Formula & Symmetry & Case & Method & Remark & Result \\
\hline
cubic titanium nitride & Fm$\bar{3}$m, #225 & vacancy-mediated migration of Ni, replacing nitrogen, with a nitrogen-site vacancy as its partner & r²SCAN & - & Ni magnetic moment in the lowest-energy configuration 0.0 μB; defect-induced volume change upon relaxation, lowest-energy state 8.1 Å3; shortest Ni-Ti distance in the lowest-energy state 2.25 Å \\
aluminum–argon neutral-atom pair in isolation & - & lowest-energy electronic solution found & scalar-relativistic r²SCAN & - & E(next) − E(lowest) for the electron configurations found at R = 2.6 Å 0.95 eV; E(next) − E(lowest) for the electron configurations found at R = 2.8 Å 0.67 eV; E(next) − E(lowest) for the electron configurations found at R = 3 Å 0.46 eV; E(next) − E(lowest) for the electron configurations found at R = 3.25 Å 0.28 eV \\
amorphous HfO$_{2}$ surface with an OH density of 6.7 nm⁻² & - & reaction [C6H5N]H* + Hf(NEtMe)4 → [C6H5N]Hf(NEtMe)3* + HNEtMe (Hf(NEtMe)4 = tetrakis(ethylmethylamido)hafnium) at a full inhibitor layer of aniline (bound by aniline + OH* → C6H6N* + H2O; 4.2 per nm²), 1.19 nm² supercell & rev-vdW-DF2//r²SCAN+rVV10 & not checked against measurements; a higher saddle may lie on the way; an unconfirmed saddle; one patch of a glass that a learned potential made & E$_{TS}$ relative to the separated reactants 1.71 eV \\
silicon & - & defect pair of a F interstitial defect and substitutional Zn, charge 0, Cs symmetry, local vibrational mode: the only one, mainly a stretch of Si-F & r²SCAN & - & harmonic frequency shift on substituting ³⁰Si for ²⁸Si at a neighboring site 1.64 Å from the defect F atom -9.1 cm-1 \\
F_O in low-density a-InGaZnO$_{4}$ (5.24 g/cm³) & - & - & HSE06 & a learned potential made the glass; not checked against measurements; some of its traps are shallow in r2SCAN, and may ionise in a larger cell & site-to-site variation (standard deviation) of the +1/-1 defect level 0.18 eV \\
Ru & P63/mmc & (0 1 -1 12) surface, unreconstructed, vicinal to (0001) & r²SCAN+rVV10 on rescaled PBEsol geometries & not checked against measurements & E$_{vac}$ − E$_{F}$ 4.9 eV \\
Ru_Si in RhSi(011) (MnP type, Si termination, depth 1.4 Å) & - & indexed with b < a < c & RPBE on rescaled rev-vdW-DF2 geometries & the same calculation in rev-vdW-DF2 missed its lab check on pure metals & energy to replace one silicon atom with ruthenium using the elemental solids as reservoirs 3.33 eV; energy change on moving the impurity to this site from an equivalent site 4.2 Å below the surface -0.49 eV \\
bare cubic TaN(100), distorted & - & reaction MoO2Cl2 → MoO2Cl* + Cl*, 1.54 nm² supercell & optB88-vdW//r²SCAN+rVV10 & not checked against measurements; a structure isn't fully relaxed; its electronic state is in doubt; the ideal slab's distortion is peculiar to this cell; the product is barely a minimum & reaction energy to the adsorbed products, relative to the separated reactants -5.09 eV \\
the product complex of the gas-phase reaction MoOF4 + Si(NH2)3 → MoOF3 + SiF(NH2)3 & - & doublet; second reactant: a molecular model of a K centre, which is a threefold Si with an unpaired electron; surface modeled: silicon nitride & PW6B95-D3(BJ)//ωB97X-D3(BJ) & not checked against measurements & H$_{rel}$ (298 K, separated reactants as zero) -423.4 kJ mol⁻¹ \\
gaseous TeBr4 & - & name: tellurium tetrabromide & binary-encounter-Bethe (BEB) theory on Hartree-Fock orbitals with an ωB97M-V threshold & not checked against measurements & ⟨σ$_{ion}$ v⟩ for Maxwellian electrons at kT_e = 2 eV 6.2e-16 m³/s; ⟨σ$_{ion}$ v⟩ for Maxwellian electrons at kT_e = 3 eV 5.2e-15 m³/s; ⟨σ$_{ion}$ v⟩ for Maxwellian electrons at kT_e = 5 eV 3.3e-14 m³/s; ⟨σ$_{ion}$ v⟩ for Maxwellian electrons at kT_e = 10 eV 1.6e-13 m³/s \\
amorphous gallium zinc oxide with an atomic Ga:Zn ratio of 1:5 & - & Zn atom (bonded to 4 O at 1.96 to 2.02 Å), pristine, quenched model 2 & HSE06 on r²SCAN geometries & such values missed their lab check; a learned potential made the glass & QCC C_Q for Zn-67 -14.6 MHz \\
single Mg atom adsorbed on W(110) & - & not reacted with the substrate & RPBE & the same calculation in r2SCAN+rVV10 missed its lab check & adsorption energy relative to the isolated gas-phase atom (positive = exothermic) 1.76 eV \\
hexagonal LuPt$_{2}$B & P6$_{2}$22, #180 & at the r2SCAN equilibrium geometry & PBEsol & - & resistivity–mean free path product for transport along a, constant-λ approximation 62.0 ×10⁻¹⁶ Ω m²; ρλ along the c axis at constant λ 51.6 ×10⁻¹⁶ Ω m²; ρ·λ (constant-MFP model, with ρ taken as 3/Tr σ) 58.1 ×10⁻¹⁶ Ω m² \\
wurtzite-type CoO(0001) surface with a bridging OH coverage of 5.7 nm⁻² (model of the native oxide of Co) & - & reaction Ru(EtCp)2 → C14H17Ru* + H* (by C-H scission, and then H2O leaves to the gas; Ru(EtCp)2 = bis(ethylcyclopentadienyl)ruthenium) at a full inhibitor layer of acetylacetone (enol) (bound by Hacac + OH* → C5H7O2* + H2O; 2.8 per nm²), surface cell area 1.40 nm², p = 10 Pa & transition-state theory on r²SCAN+rVV10 & not checked against measurements; from a constrained structure, not a true saddle; other bonds change too; the highest top is that of the by-product's leaving; the true top may be higher; with estimated vibrations & lg(r$_{net}$ / s⁻¹) per site, competing pathways excluded, T = 150 °C -31.3; lg(r$_{net}$ / s⁻¹) per site, competing pathways excluded, T = 250 °C -25.6; lg(r$_{net}$ / s⁻¹) per site, competing pathways excluded, T = 350 °C -21.6 \\
gas-phase reaction Al(C$_{2}$H$_{5}$)$_{3}$ + HCOOH → Al(C$_{2}$H$_{5}$)$_{2}$(HCOO) + C$_{2}$H$_{6}$ & - & - & r²SCAN-D4//ωB97X-D3(BJ) & - & enthalpy change of the reaction at 298 K -229.4 kJ mol⁻¹ \\
gas-phase reaction SiH$_{4}$ + HCl → SiH$_{3}$Cl + H$_{2}$ & - & - & PW6B95-D3(BJ)//ωB97X-D3(BJ) & - & enthalpy change of the reaction at 298 K -76.1 kJ mol⁻¹ \\